Sc2AgSn (P4/mmm) by DFT (r2SCAN) → DOS(E_F) (with SOC) 0.67 per eV per atom
SrS₃ (No. 113) by DFT (r2SCAN) → dE_g/dP -15.4 meV/GPa, calculated band gap volume deformation potential 0.65 eV, calculated rate of change of the minimum vertical gap with the natural logarithm of volume 0.66 eV, bulk modulus 42.3 GPa
InBi₂S₄F (No. 12) by DFT (r2SCAN) (remark: elastically unstable) → C11 63.6 GPa, C12 28.9 GPa, C13 27.8 GPa, C22 109 GPa, C23 33.0 GPa, C33 63.3 GPa
Mo₂RuS₄ (No. 2) by DFT (r2SCAN) → energy offset between the first and second valence bands 0.14 eV
MgNiAl3 (Pnma) by DFT (r2SCAN) → volume per atom 16 A^3/atom
Al₂Sr₃Ge₄ (No. 12) by DFT (r2SCAN) → C46 8.2 GPa
In₃Pd₂Mg₈ (No. 65) by DFT (r2SCAN) → formation enthalpy -0.3 eV per atom
Nb5Cr4Fe (P4/mmm) by DFT (r2SCAN) → shear modulus μ 61.2 GPa, E-modulus 165 GPa, Poisson ratio (ν) 0.35, crystal density 8.16 g/cc, bulk modulus 182 GPa, universal elastic anisotropy index 1.2